Simulation summary

MgAg8Sn2 in P-1, neutral Ag vacancy (site 1 of 4), 33-atom cell / HISS / D(E) averaged from about 0.4 eV below to about 0.4 eV above E_F: 0.236 states/eV per atom
Au₂Bi₃Cu₄Sn₃ in P3m1, #156, point defect Va_Cu× (site 1 of 4), 36-atom cell / HSE06 / D(E) averaged from about 0.4 eV below to about 0.4 eV above E_F: 0.376 states/eV per atom
Al₁₀CuMo in P1̄, #2 / r²SCAN+SOC / D(E) averaged from about 0.4 eV below to about 0.4 eV above E_F: 0.469 states/eV per atom
Ag₂Al₂Cu₃ in P3m1, #156, point defect Pd_Ag (next to 9 Ag and 3 Al), 6.25% Pd / HSE06 / D(E) averaged from about 0.4 eV below to about 0.4 eV above E_F: 0.205 states/eV per atom
Mn₄Si₂Y in Cmmm, #65, point defect Mn_Si×, 28-atom cell / LDA / D(E) averaged from about 0.4 eV below to about 0.4 eV above E_F: 0.787 states/eV per atom
AlCo₃Hf₃In₂Ir₃ in Imm2, #44 / r2SCAN / D(E) averaged from about 0.4 eV below to about 0.4 eV above E_F: 0.296 states/eV per atom / spin polarisation of the electronic states near the Fermi level: 70.15 % / polycrystalline shear modulus in the Voigt-Reuss-Hill approximation: 82.49 GPa / aggregate Young's modulus Y (VRH): 215.4 GPa / largest on-site spin moment: 1.345 μB / alloy formation enthalpy from the F4̄3m parent compounds HfIrCoAl and HfIrCoIn: 0.746 meV atom⁻¹
Ni₂PdRh₂ in Immm, #71 / PBEsol / D(E) averaged from about 0.4 eV below to about 0.4 eV above E_F: 1.669 states/eV per atom / spin polarisation of the electronic states near the Fermi level: -10.07 % / largest on-site spin moment: 0.367 μB / alloy formation enthalpy from the Immm parent compounds Rh₄Pd and Ni₄Pd: 9.179 meV atom⁻¹
CaN₆Sc₂Zr₃ in P1̄, #2, point defect Hᵢ×, 36-atom cell / vdW-DF3-opt2 / D(E) averaged from about 0.4 eV below to about 0.4 eV above E_F: 0.182 states/eV per atom
GaMo₆Si in Pm3̄, #200, point defect In_Si, 1 in 4 / HSE06 / D(E) averaged from about 0.4 eV below to about 0.4 eV above E_F: 0.392 states/eV per atom
YTi2Al4 in I4/mmm, neutral N interstitial, 28-atom cell / HSE06 / D(E) averaged from about 0.4 eV below to about 0.4 eV above E_F: 0.553 states/eV per atom
Pd₂S₃Se in P2₁, #4, point defect Bi_Se, 1 in 4 / HSE12s / D(E) averaged from about 0.4 eV below to about 0.4 eV above E_F: 0.140 states/eV per atom
Al₄NiPtRu₂ in P4mm, #99, point defect Mn_Ru (14-fold site), 1 in 8 / PBEsol (remark: doubtful) / D(E) averaged from about 0.4 eV below to about 0.4 eV above E_F: 0.410 states/eV per atom / total spin magnetic moment of the cell: 3.061 μB
AlHf₂Zr in P4/mmm, #123 / optPBE-vdW / D(E) averaged from about 0.4 eV below to about 0.4 eV above E_F: 0.819 states/eV per atom
LaMg₂Pt₂ in I4/mmm, #139, point defect Co_Pt, 1 in 10 / PBEsol / D(E) averaged from about 0.4 eV below to about 0.4 eV above E_F: 0.521 states/eV per atom
CuPt₇ in Fm3̄m, #225 / AM05 / D(E) averaged from about 0.4 eV below to about 0.4 eV above E_F: 1.210 states/eV per atom
Co₇Ge₆Ti₄ in Im3̄m, #229 / HSEsol / D(E) averaged from about 0.4 eV below to about 0.4 eV above E_F: 0.605 states/eV per atom
Ti6C2NO3 in C2/m / PBEsol / D(E) averaged from about 0.4 eV below to about 0.4 eV above E_F: 0.400 states/eV per atom
TaMnGa2 in P4/mmm / PBEsol / D(E) averaged from about 0.4 eV below to about 0.4 eV above E_F: 0.529 states/eV per atom / spin polarisation of the electronic states near the Fermi level: -4.19 % / largest on-site spin moment: 2.762 μB
AlLa₂Pd₃Zn₄ in P4̄m2, #115 / BEEF-vdW / D(E) averaged from about 0.4 eV below to about 0.4 eV above E_F: 0.572 states/eV per atom
MnNiPd₆ in P4/mmm, #123 / LDA / D(E) averaged from about 0.4 eV below to about 0.4 eV above E_F: 1.439 states/eV per atom / spin polarisation of the electronic states near the Fermi level: -13.54 % / largest on-site spin moment: 3.814 μB
CuNb₆Ni in I4/mmm, #139, point defect Va_Nb× (next to 2 Cu, 10 Nb and 2 Ni), 32-atom cell / PBEsol / D(E) averaged from about 0.4 eV below to about 0.4 eV above E_F: 0.975 states/eV per atom
La₆NS₂Se₃ in C2/m, #12 / WC / D(E) averaged from about 0.4 eV below to about 0.4 eV above E_F: 0.446 states/eV per atom
In₃N₂P in P3m1, #156, point defect Pb_In (site 3 of 6), 1 in 18 / r2SCAN / D(E) averaged from about 0.4 eV below to about 0.4 eV above E_F: 0.096 states/eV per atom
C₃Nb₂V₂ in R3m, #160 / optB86b-vdW / D(E) averaged from about 0.4 eV below to about 0.4 eV above E_F: 0.607 states/eV per atom